crystal  symmetry  case  theory  remark  result
Pb2SnSi3C6  P1  -  SevenNet-l3i5 (machine-learned potential)  -  bulk modulus B 104 GPa
PuGe3  P4/mmm  -  DFT-HSE06  -  D(E) averaged from about 0.4 eV below to about 0.4 eV above E<sub>F</sub> 0.417 states/eV per atom; maximum local spin moment 4.668 μB
TiTa2Mo  Fm-3m  -  DFT-r2SCAN  -  D(E) averaged from about 0.2 eV below to about 0.2 eV above E<sub>F</sub> 1.436 states/eV per atom; average electron speed at the Fermi level 4.540 10⁵ m/s; Hill shear modulus 57.74 GPa; Hill-averaged Young's modulus 157.6 GPa; ΔE (vs. Immm phase) 30.53 meV atom⁻¹; Poisson's ratio (Hill) 0.364
Nb8Te3  R-3m  -  optPBE-vdW  -  cell volume per atom 20 Å^3/atom
ordered CoGa<sub>0.2</sub>Al<sub>0.8</sub>  P4/mmm  -  PET-OMat-S (machine-learned potential)  -  bulk modulus B 175 GPa
BeZn3TeS3  Ima2  -  PET-MAD-S 1.6 (machine-learned potential)  -  cell volume per atom 20 Å^3/atom
In<sub>2</sub>Sc<sub>2</sub>SbTe<sub>3</sub>  Imm2  -  DFT-PBEsol  -  calculated energy gap 0.0 eV
PdBa<sub>3</sub>O<sub>4</sub>  R-3c  -  PET-OMat-S (machine-learned potential)  -  Hill shear modulus 10.33 GPa; Hill-averaged Young's modulus 29.46 GPa; elastic tensor component C<sub>11</sub> 93.29 GPa; elastic tensor component C<sub>12</sub> 87.07 GPa; elastic tensor component C<sub>13</sub> 38.71 GPa; elastic tensor component C<sub>33</sub> 95.09 GPa
AlV<sub>2</sub>C MAX phase  P6<sub>3</sub>/mmc  -  revTPSS  -  D(E) averaged from about 0.2 eV below to about 0.2 eV above E<sub>F</sub> 0.553 states/eV per atom
Li2MnCl4  I-4  spins parallel  DFT-r2SCAN  -  maximum local spin moment 4.373 μB
Al<sub>4</sub>CoLa  Cmcm  -  DFT (LDA)  -  D(E) averaged from about 0.4 eV below to about 0.4 eV above E<sub>F</sub> 0.455 states/eV per atom
NbCdF<sub>6</sub>  Fm-3m  -  DFT-r2SCAN  -  Hill shear modulus 21.68 GPa; Hill-averaged Young's modulus 59.48 GPa; elastic tensor component C<sub>11</sub> 178.5 GPa; elastic tensor component C<sub>12</sub> 26.56 GPa; elastic tensor component C<sub>44</sub> 5.94 GPa; Poisson's ratio (Hill) 0.372
Sc6ZrTiO2  Cm  -  MACE-MPA-0 (machine-learned potential)  -  Hill shear modulus 49.35 GPa; Hill-averaged Young's modulus 125.6 GPa; Poisson's ratio (Hill) 0.272; longitudinal wave velocity of the polycrystalline aggregate 6.327 km/s; polycrystalline transverse sound velocity 3.539 km/s; θ<sub>D</sub> from the mean sound velocity 442.8 K
ordered AlP<sub>0.5</sub>Sb<sub>0.5</sub>  P3m1  -  AM05  doubtful: it includes the strain energy of another functional's geometry  formation energy from the elements -0.2 eV/atom
CdZn4S2Se3  Imm2  -3% biaxial strain in the (100) plane, other dimensions held  PBEsol+D3(BJ)  -  orientationally averaged effective hole mass (harmonic average) 0.299 m_e; strain energy per atom 22.30 meV atom⁻¹; ⟨σ<sub>∥</sub>⟩ (tension positive) -6.008 GPa
SnCu<sub>5</sub>Mg  P4/mmm  -  PET-OMat-S (machine-learned potential)  -  lowest zone-centre optic mode frequency (negative when imaginary) 76.54 cm⁻¹
InBPSb  P3m1  -  BEEF-vdW  -  elastic tensor component C<sub>33</sub> 182.9 GPa; elastic tensor component C<sub>44</sub> 31.67 GPa; Poisson's ratio (Hill) 0.231; empirical-model Hv 6.625 GPa; longitudinal wave velocity of the polycrystalline aggregate 4.947 km/s; polycrystalline transverse sound velocity 2.925 km/s
C6H2Br2N2O  P212121  at 4 GPa  HSE06+D3  -  calculated lowest direct bandgap 2.697 eV
Bi<sub>4</sub>Cu<sub>2</sub>Ag  R-3m  -  mBEEF  -  D(E) averaged from about 0.2 eV below to about 0.2 eV above E<sub>F</sub> 0.454 states/eV per atom
OsNa<sub>3</sub>S<sub>4</sub>  I4/mmm  -  DFT (LDA)  -  D(E) averaged from about 0.2 eV below to about 0.2 eV above E<sub>F</sub> 0.627 states/eV per atom
PbZnTe2  R3m  -2% biaxial strain in the (0001) plane  optB88-vdW  -  orientationally averaged effective hole mass (harmonic average) 0.407 m_e
gamma-MoC  -  -  OFR2  -  D(E) averaged from about 0.2 eV below to about 0.2 eV above E<sub>F</sub> 0.211 states/eV per atom; average electron speed at the Fermi level 5.591 10⁵ m/s
ordered YTa<sub>0.5</sub>Nb<sub>0.5</sub>N<sub>2</sub>O  Pm  -  DFT-PBEsol  -  effective mass of electrons 1.06 m_e
SnNiPt<sub>2</sub>  P4/mmm  -  PBEsol+DMFT  -  largest persistent d-electron local moment in the paramagnet 0.151 μB; largest unscreened (instantaneous) d-shell local moment 0.996 μB; effective mass enhancement 1.481